a-In-Ga-O (cation ratio In:Ga = 1:2), O atom (bonded to 2 In and 2 Ga; 3.08 Å from the defect) at interstitial H (charge +1; as a hydroxyl; nearest metals Ga at 2.4 Å, In at 2.6 Å, In at 2.7 Å, In at 2.9 Å and Ga at 3.1 Å) by HSE06 on r2SCAN geometries (remark: such values missed their lab check; a learned potential made the glass) -> quadrupole coupling C_Q of ¹⁷O -3.48 MHz
hydroxylated α-Al$_{2}$O$_{3}$(0001) slab carrying 15.3 bridging OH groups per square nanometer of surface, C atom (bonded to 2 H, O and C; one of 5 alike) of intact adsorbed Ta(OEt)5, surface concentration Γ = 0.73 nm⁻² by PBEsol ΔSCF on r2SCAN+rVV10 geometries (remark: its lab check passed, but had no case like this) -> core-level C 1s binding energy (from the vacuum level of the adsorbate-free surface, calibrated to one measured line) 290.69 eV
missing Si atom close to the Si$_{2}$N$_{2}$O/Si(001) heterointerface, 3.5 Å into the Si from interface 2, Si coordination 4 by HSE (remark: one site in one model) -> net spin moment (charge state -2) 0.00 μB, shortest distance across the vacancy, Si-Si (charge state -2) 2.57 Å
gaseous [TaCl5]2, name: tantalum pentachloride dimer by binary-encounter-Bethe (BEB) theory on G0W0 levels//ωB97X-D3(BJ) (remark: not checked against measurements) -> total electron-impact ionization cross section at 12 eV 0.397 Å², total electron-impact ionization cross section at 15 eV 5.36 Å², total electron-impact ionization cross section at 20 eV 16.2 Å², total electron-impact ionization cross section at 30 eV 30.0 Å², total electron-impact ionization cross section at 50 eV 40.5 Å², total electron-impact ionization cross section at 70 eV 42.2 Å²
H loss from SiH$_{3}$N(CH$_{3}$)$_{2}$* to give SiH$_{2}$N(CH$_{3}$)$_{2}$* and H* on the Si-terminated (112) facet of tetragonal-phase MoSi$_{2}$ already carrying 5.6 I adatoms per nm², surface cell area 1.24 nm² by harmonic transition-state theory on rev-vdW-DF2 (remark: this method missed its lab check on clean surfaces' barriers; the surface itself rearranges; the layer rearranges into a higher form than its reference, and a lower one may exist; the search may have missed a lower arrangement of the layer; may be too fast, as any rise to the separated fragments isn't counted) -> log10 of the forward rate constant in s⁻¹ (200 °C) 7.6, log10 of the forward rate constant in s⁻¹ (300 °C) 8.4, log10 of the forward rate constant in s⁻¹ (400 °C) 9.0
interstitial H in amorphous InGaZnO4 of low density (4.75 g/cm³), 168-atom sample no. 4, Fermi level at the conduction band minimum, against ½H2 by r²SCAN (remark: a learned potential made the glass; the activation energy is too high, to judge by measurements) -> lowest formation energy plus long-range migration barrier (charge +1) 0.07 eV
RhHCl$_{2}$ + H$_{2}$ → RhH$_{2}$Cl + HCl (gas-phase protonolysis) by ωB97X-D3(BJ) -> Rh-H distance (new bond in the first product) 1.50 Å, Rh-H Mayer bond order (new bond in the first product) 0.96, Hirshfeld charge on the Rh in the first product 0.34 e, H-Cl distance (new bond in the second product) 1.28 Å, H-Cl Mayer bond order (new bond in the second product) 0.99
amorphous indium gallium zinc oxide with an atomic ratio of In:Ga:Zn = 4:1:1, In atom (bonded to 5 O; 3.12 Å from the defect) at interstitial H (charge -1; as H on metal; nearest metals Zn at 1.7 Å, In at 1.9 Å, In at 3.1 Å, Zn at 3.2 Å and In at 3.2 Å) by r²SCAN (remark: not checked against measurements; a learned potential made the glass; usually not the lowest form at this charge; without the cell's charged background, about 0.2 eV higher per unit of positive charge; with the core hole its sign may differ) -> initial-state In 1s binding-energy shift (relative to its element's mean in the defect-free film) -0.19 eV, initial-state In 1s binding-energy shift (relative to the same atom without the defect) 0.19 eV
NiF2(110), reaction Ni* + F* + HBr(g) → NiBr* + HF(g) at a top Ni atom (originally bonded to 5 F), 1.20 nm² cell by RPBE//r2SCAN+rVV10 (remark: not checked against measurements; a state may be metastable) -> reaction energy of the ligand's uptake 0.16 eV
the reaction CH3CH2I* → C2H5* + I* on Ru(0001) precovered with 1.9 (MeCp) per nm², 1.59 nm² cell by harmonic transition-state theory on rev-vdW-DF2 (remark: this method missed its lab check on clean surfaces' barriers; any barrier to entering the layer is left out; further bonds break past the saddle) -> log10 of the reaction probability per collision from the gas (300 °C, if the layer doesn't block it) 0.0
zinc-blende ZnS (space group F-43m), S on Zn's site, net spin 0 μB at charge 0 and 1 μB at charge -1 by HSE -> transition level above valence band (0/-1) 1.99 eV, transition level below conduction band (0/-1) 1.39 eV
ordered Hf$_{0.5}$Zr$_{0.5}$O$_{2}$ (space group Pc), complex formed by carbon replacing oxygen and yttrium replacing hafnium (CO–YHf), polar orthorhombic phase, Hf and Zr in alternate (001) planes, charge 0, spin 1/2, on the O site with 2 Hf and 2 Zr at a mean 2.19 Å, about C1 symmetry, nucleus: Y with 7 O at 2.16 to 3.02 Å and 1 C at 2.61 Å, part of the defect, 2.61 Å from the atom with the most spin by HSE (remark: this charge is never the stable one; the isotropic part lacks core polarization) -> principal ⁸⁹Y hyperfine value (smallest in size) -7.74 MHz, principal ⁸⁹Y hyperfine value (middle in size) -7.94 MHz, principal ⁸⁹Y hyperfine value (largest in size) -16.3 MHz
Ga-N bond breaking by HCl(aq) in GaN modeled as a GaCl$_{2}$(H$_{2}$O)-NHGa(OH)$_{2}$(H$_{2}$O) cluster, 3 additional explicit water molecules, 1 M preassociated etchant, incoming ligand binds to the metal first by ωB97M-V/SMD//B3LYP-D4 (remark: this method missed its lab check; the metal has fewer neighbors than in many solids, so may react far more easily than its film; the metal may hold too few waters; ωB97M-V's barriers on metals are below measured ones; forms with a further bridge, which can be much lower, were left out) -> Gibbs energy barrier at 25 °C (largest rise from the reactants or any minimum reached first) 66.0 kJ/mol, log10 of the Eyring rate per bond in s⁻¹ (25 °C, 1 mol/L of preassociated etchant) 1.2
a-In-Zn-O (cation ratio In:Zn = 1:2), Zn atom (bonded to 4 O; 2.94 Å from the defect) at interstitial H (charge +1; as a hydroxyl; nearest metals Zn at 2.3 Å, Zn at 2.5 Å, Zn at 2.5 Å, In at 2.6 Å and Zn at 2.7 Å) by r²SCAN (remark: such values missed their lab check; a learned potential made the glass; the sign means little, as η is near 1) -> quadrupole coupling C_Q of ⁶⁷Zn 16.1 MHz, field-gradient asymmetry η 0.93
pristine Cu$_{2}$O (111) facet, C atom (bonded to H and 2 C; one of 5 alike) of intact adsorbed aniline, surface concentration Γ = 0.81 nm⁻² by HSE06 ΔSCF on r2SCAN+rVV10 geometries (remark: not checked against measurements; another termination may be more stable; the surface is metastable, as it has a lower form; includes a rearrangement of the slab; less sure, as electrons probably drifted into a level that the hole pulls down) -> core-level C 1s binding-energy shift (relative to C bonded to H and 2 C in gaseous aniline, a mean over 5 such atoms) 0.07 eV
amorphous In-Ga-Zn oxide (In:Ga:Zn = 3:1:1), Ga atom (bonded to 4 O at 1.78 to 1.94 Å), defect-free, quenched sample 5 by LAK on r2SCAN geometries (remark: such values missed their lab check; a learned potential made the glass) -> quadrupole coupling C_Q of ⁷¹Ga 21.7 MHz
Pd substituting for Cu at the (211) twin boundary in θ-CuAl2, substituting on the most compressed Cu site, one solute atom per 0.74 nm² by r²SCAN (remark: not checked against measurements) -> segregation energy from a substitutional site in bulk CuAl2 (negative if bound) 0.02 eV
gaseous Al(vinyl)Cl2, name: dichloro(vinyl)aluminium by binary-encounter-Bethe (BEB) theory on G0W0 levels//ωB97X-D3(BJ) (remark: not checked against measurements) -> total electron-impact ionization cross section at 100 eV 13.8 Å², total electron-impact ionization cross section at 200 eV 10.6 Å², total electron-impact ionization cross section at 500 eV 6.04 Å², total electron-impact ionization cross section at 1000 eV 3.61 Å²
antipolar Pbca phase of HfO$_{2}$ with La substituted on 12.5% of the cation sites and 3.12% of the O sites vacant for charge compensation, lattice-matched to the polar phase's (001) plane under -2% biaxial strain, own minimum-energy orientation, cation disorder from a single Hf$_{28}$La$_{4}$O$_{62}$ SQS by r2SCAN+rVV10 -> volume per cation site 34.13 Å³, mean in-plane stress (positive if tensile) -1.3 GPa
atomic C adsorbed on Al-terminated γ-TiAl(110) precovered with 17.5 Al per nm², surface cell area 1.37 nm² by rev-vdW-DF2 (remark: this method missed its lab check on clean surfaces) -> formation energy (against CH4(g) and H2(g)) 2.15 eV, change in adsorption energy from the clean surface (positive if weaker) 0.92 eV
4H-SiC, complex formed by gallium replacing silicon and phosphorus replacing carbon (GaSi–PC), 4H polytype, charge 0, Cs symmetry, local vibrational mode: the only one, in a phonon gap by r²SCAN -> share of the mode's kinetic energy (on the defect's P) 0.39, share of the mode's kinetic energy (on a Si 2.12 Å from the defect's P, the highest in share of 3 such) 0.21, share of the mode's kinetic energy (on a Si 2.12 Å from the defect's P, the 2nd highest in share of 3 such) 0.18, share of the mode's kinetic energy (on a Si 2.12 Å from the defect's P, the 3rd highest in share of 3 such) 0.03, angle of the motion from the c axis (for the defect's P) 29 degrees
H_i near the interfaces of the Hf$_{0.5}$Zr$_{0.5}$O$_{2}$/SiO$_{2}$/Si(001) stack, 0.7 Å into the amorphous SiO2 from interface 2, the first interface of SiO2 with Hf0.5Zr0.5O2, bonded to 1 O at charge +1, bonded to 1 Hf + 1 Zr at charge -1, Fermi level at the VBM of Si, against H2 molecules by r²SCAN (remark: one site in one model; its depth differs with its charge; not checked against measurements) -> formation energy (charge -1) 0.53 eV
reaction Mo(CH2CHCH2)Cp(CO)2* + O* → Mo(cyclo[CCHCHCHCH])(CH2CHCH2)(CO)2* + OH* on Mo(110) precovered with 4.6 O per nm², surface cell area 1.75 nm² by harmonic transition-state theory on RPBE//rev-vdW-DF2 (remark: the barrier may be too high, as the path starts above the reactants' lowest state; may be too fast, as any rise to the separated fragments isn't counted) -> log10 of the forward rate constant in s⁻¹ (200 °C, per site at unit coverages) -13.9, log10 of the forward rate constant in s⁻¹ (300 °C, per site at unit coverages) -9.3, log10 of the forward rate constant in s⁻¹ (400 °C, per site at unit coverages) -6.1
hexagonal La$_{2}$O$_{3}$, titanium replacing lanthanum (TiLa), charge 0, spin 1/2, about Cs symmetry, nucleus: Ti with 4 O at 1.91 to 2.03 Å, part of the defect and with the most spin by HSE (remark: transition-metal guests' couplings missed their lab check; the orbital term is left out, and may be large) -> axial ⁴⁷Ti hyperfine coupling b (A∥ = a + 2b) 17.3 MHz
SiH$_{3}$SiH$_{2}$SiH$_{2}$* on Si-terminated C54-TiSi$_{2}$(111) with 1.7 preadsorbed C$_{6}$H$_{6}$* per nm², surface cell area 1.82 nm² by RPBE//rev-vdW-DF2 (remark: the same calculation in rev-vdW-DF2 missed its lab check on clean surfaces; an adsorbed state may be short-lived) -> formation energy (against SiH4(g) and H2(g)) 0.43 eV
amorphous indium gallium zinc oxide with an atomic ratio of In:Ga:Zn = 1:2:1, O atom (neighbours Ga at 1.83 Å (which has 5 O), Ga at 1.89 Å (5 O), In at 2.24 Å (6 O)), no defects, quench #8, broadening = 1 eV, energy calibrated to expt. ZnO peak by LAK with a full core hole on r2SCAN geometries (remark: not checked against measurements; a learned potential made the glass) -> peak cross-section of the O K-edge absorption (1st of 2 peaks) 0.91 Mb, peak cross-section of the O K-edge absorption (2nd of 2 peaks) 1.04 Mb
W atom dissolved interstitially in amorphous Zr$_{2}$Al$_{2}$O$_{7}$, q = 0, mean over supercells by r2SCAN+rVV10 on r2SCAN geometries (remark: not checked against measurements; a learned potential made the glass; an electronic state is unsure; a lower path may be missing) -> barrier to migrate 10 Å from its lowest site 3.79 eV
SiO2 on the polar faces of 4H-SiC, O vacancy with added F (charge -1; 0.8 Å into the amorphous SiO2 from the interface at the Si face (0001) of 4H-SiC; nearest its centre are F at 1.0 Å, Si at 1.6 Å and Si at 1.9 Å) in a stack by PBEsol on HSE06 geometries (remark: atoms' shifts narrowly missed their lab check; one small model of the interface; the passivant doesn't stay bonded at the defect) -> initial-state O 1s binding-energy shift caused by the defect (one atom 2.8 Å from the defect's centre) -0.62 eV, initial-state Si 2p binding-energy shift caused by the defect (one atom 2.9 Å from the defect's centre) -0.44 eV, initial-state O 1s binding-energy shift caused by the defect (one atom 3.0 Å from the defect's centre) -0.53 eV, initial-state O 1s binding-energy shift caused by the defect (one atom 3.1 Å from the defect's centre) -1.14 eV, initial-state O 1s binding-energy shift caused by the defect (one atom 3.2 Å from the defect's centre) -0.40 eV, initial-state O 1s binding-energy shift caused by the defect (one atom 3.3 Å from the defect's centre) -0.41 eV
OH-terminated α-cristobalite SiO$_{2}$(101) bearing 4.9 single Si–OH groups per square nanometer, C atom (in C3H8O3V; bonded to H, O and 2 C) of the adsorbed product of the step O-VO(OiPr)2* + H2O → O-VO(OH)(OiPr)* + iPrOH (earlier: VO(OiPr)3 binds at O-H and loses OiPr as iPrOH), surface concentration Γ = 0.61 nm⁻² by r2SCAN ΔSCF on r2SCAN+rVV10 geometries (remark: not checked against measurements; the product may have lower forms) -> core-level C 1s binding-energy shift (relative to C bonded to H, O and 2 C in gaseous VO(OiPr)3) 0.23 eV, initial-state part of the C 1s shift (relative to C bonded to H, O and 2 C in gaseous VO(OiPr)3) 0.71 eV, final-state (screening) part of the C 1s shift (relative to C bonded to H, O and 2 C in gaseous VO(OiPr)3) -0.48 eV
fluorinated monoclinic HfO$_{2}$(001) with a bridging F density of 7.6 nm⁻², after HF adsorption at 7.6 nm⁻², removal of one surface atom as HfF4(g), 1.05 nm² surface cell by rev-vdW-DF2//r2SCAN+rVV10 (remark: not checked against measurements; a rebuilt layer, which a real surface needn't reach; an upper bound; the starting surface has a lower form) -> removal energy (at the easiest site found, with any ligands taken from the surface) 3.89 eV
amorphous In-Ga-Zn oxide (In:Ga:Zn = 2:2:1), O atom (neighbours Zn at 1.94 Å (which has 4 O), Zn at 1.97 Å (5 O), In at 2.04 Å (6 O)), defect-free, quenched sample 8, 1 eV broadening, energy scale calibrated to ZnO's measured peak by LAK with a full core hole on r2SCAN geometries (remark: such values missed their lab check; a learned potential made the glass) -> onset of the O K-edge absorption (where the cross-section reaches 0.25 Mb) 531.08 eV, centroid of the O K-edge absorption (over 528 to 548 eV) 538.63 eV, peak energy of the O K-edge absorption (1st of 5 peaks) 533.5 eV, peak energy of the O K-edge absorption (2nd of 5 peaks) 535.6 eV, peak energy of the O K-edge absorption (3rd of 5 peaks) 537.9 eV, peak energy of the O K-edge absorption (4th of 5 peaks) 539.4 eV
amorphous In-Ga-Zn oxide (In:Ga:Zn = 5:1:6), O atom (bonded to 2 In and 2 Zn; 3.17 Å from the defect) at an O vacancy (charge 0; the missing O was bonded to 3 In and 1 Zn; nearest metals Zn at 1.6 Å, In at 2.1 Å, In at 2.3 Å, In at 2.8 Å and In at 2.9 Å) by HSE06 on r2SCAN geometries (remark: such values missed their lab check; a learned potential made the glass) -> quadrupole coupling C_Q of ¹⁷O 2.31 MHz